Calculated properties

formula & space group & method & result \\
\hline
Au4 S4 Zr1 & I-42m & HSE12s & cell volume per atom 22.8 A^3/atom \\
SrCaNCl & R3m & DFT (PBEsol) & C33 103.2 GPa; C44 32.21 GPa; Hill-averaged Poisson ratio 0.245; polycrystalline P-wave velocity 5.418 km/s; transverse elastic wave velocity in the polycrystal 3.149 km/s; Debye temperature from elastic constants 380.5 K \\
Au4 Ba1 Pt1 & Cmmm & HSE12s & cell volume per atom 21.6 A^3/atom \\
La4 Lu1 O12 Sc3 & P-1 & DD-RSH-CAM & theoretical band-gap energy 7.44 eV \\